compound	symmetry	method	result
Pd6CuGa5	P2/m	r2SCAN	bulk resistivity times mean free path along the axis where the product is largest 9.39 ×10⁻¹⁶ Ω m²
HgGaCl₄	No. 2	r2SCAN+rVV10	elastic constant C24 -0.2 GPa; elastic constant C25 -0.4 GPa; elastic constant C26 -1.4 GPa; elastic constant C34 -0.8 GPa; elastic constant C35 0.8 GPa; elastic constant C36 -2.2 GPa
palladium monotelluride	No. 225	r2SCAN	nearest-neighbour bond length d(Pd–Te) 2.78 Å
HfNbAg	No. 129	r2SCAN	perceptual lightness L* 80; a* value -4; CIELAB yellow-blue coordinate b* 0.00; C* 4